DFT results

According to r2SCAN+rVV10, Ca2EuI6 (calcium europium iodide) in C2/m has a b-axis hole effective mass of 8.8 m_0.